Simulation summary

crystal  space group  system  theory  E_vac − E_F [eV]
intermetallic ScPtPdZn  I-4m2  (100) slab, 6.1 Å thick film  DFT-PBEsol  4.08
SnMoSe4  Cm  sheet, 4 layers  DFT-HSE06  5.68